First-principles data

r²SCAN gives SiC [P63mc] (4H polytype, in compression along [2-1-10], other stresses relaxed) a true compressive stress at 0.8% compression of 4.11 GPa, a true compressive stress at 2% compression of 10.6 GPa, a true compressive stress at 4% compression of 22.2 GPa, a true compressive stress at 6% compression of 35.2 GPa, a true compressive stress at 8% compression of 49.5 GPa and a true compressive stress at 10% compression of 65.6 GPa.

PBEsol predicts that TiN [Fm-3m] (in compression along [100], other stresses relaxed) has a true compressive stress at 12% compression of 142.3 GPa.

RPBE gives Si₂Ti [#70] (C54 structure, axes b < a < c, in compression along [010], other stresses relaxed) a true compressive stress at 0.8% compression of 2.32 GPa, a true compressive stress at 2% compression of 6.07 GPa, a true compressive stress at 4% compression of 12.9 GPa, a true compressive stress at 6% compression of 20.5 GPa, a true compressive stress at 8% compression of 28.4 GPa and a true compressive stress at 10% compression of 36.3 GPa.

PBEsol predicts that InP [#216] (compression ∥ [111], all other σij = 0) has a true compressive stress at 0.8% compression of 0.85 GPa, a true compressive stress at 2% compression of 2.12 GPa, a true compressive stress at 4% compression of 4.22 GPa, a true compressive stress at 6% compression of 6.21 GPa, a true compressive stress at 8% compression of 8.13 GPa and a true compressive stress at 10% compression of 9.91 GPa.

PBEsol predicts that Si₂W [#139] (C11b-type, [001] compression, transverse and shear stresses relaxed) has a true compressive stress at 0.8% compression of 4.38 GPa, a true compressive stress at 2% compression of 11.5 GPa, a true compressive stress at 4% compression of 25.0 GPa, a true compressive stress at 6% compression of 40.7 GPa, a true compressive stress at 8% compression of 58.9 GPa and a true compressive stress at 10% compression of 79.8 GPa.

RPBE gives LiO₃Ta [#161] (LiNbO₃ structure, under uniaxial compressive stress along [2-1-10]) a true compressive stress at 0.8% compression of 1.42 GPa, a true compressive stress at 2% compression of 3.64 GPa, a true compressive stress at 4% compression of 7.39 GPa, a true compressive stress at 6% compression of 11.0 GPa, a true compressive stress at 8% compression of 14.4 GPa and a true compressive stress at 10% compression of 17.6 GPa.

RPBE gives LiNbO3 [R3c] (LiNbO3-type structure, in compression along [0001], other stresses relaxed) a true compressive stress at 12% compression of 22.5 GPa, a true compressive stress at 14% compression of 26.5 GPa and a true compressive stress at 16% compression of 30.7 GPa.

RPBE predicts that Cu [#225] (compression ∥ [111], all other σij = 0) has a true compressive stress at 12% compression of 21.4 GPa.

RPBE predicts that Si3N4 [P63/m] (β-Si3N4-type structure, in compression along [2-1-10], other stresses relaxed) (remark: the structure may change to another form before the highest stress) has a true compressive stress at 16% compression of 36.0 GPa, a true compressive stress at 16.2% compression of 36.4 GPa, a true compressive stress at 16.5% compression of 37.2 GPa, a true compressive stress at 17% compression of 38.3 GPa, a true compressive stress at 17.5% compression of 39.4 GPa and a true compressive stress at 18% compression of 39.9 GPa.

r²SCAN predicts that Si [Fd-3m] (in compression along [100], other stresses relaxed) has a true compressive stress at 24% compression of 13.3 GPa and a true compressive stress at 26% compression of 12.8 GPa.

PBEsol gives NiSi [Pnma] (MnP-type structure, axes b < a < c, in compression along [010], other stresses relaxed) (remark: not well converged with the k-mesh, so an early peak may not be real) a true compressive stress at 5% compression of 2.59 GPa and a true compressive stress at 6% compression of 2.19 GPa.

RPBE gives Ru [#194] (compression ∥ [0001], all other σij = 0) a true compressive stress at 0.8% compression of 4.29 GPa, a true compressive stress at 2% compression of 11.1 GPa, a true compressive stress at 4% compression of 23.3 GPa, a true compressive stress at 6% compression of 35.7 GPa, a true compressive stress at 8% compression of 47.0 GPa and a true compressive stress at 10% compression of 57.0 GPa.

r²SCAN gives Ga₂O₃ [#12] (prototype: β-Ga2O3, cell: b < c < a, beta = 104°, compression ∥ [010], other σij = 0) (remark: past the first instability in r2SCAN) a true compressive stress at 12% compression of 47.2 GPa, a true compressive stress at 14% compression of 58.0 GPa, a true compressive stress at 16% compression of 70.9 GPa, a true compressive stress at 18% compression of 84.5 GPa, a true compressive stress at 20% compression of 100.6 GPa and a true compressive stress at 22% compression of 118.3 GPa.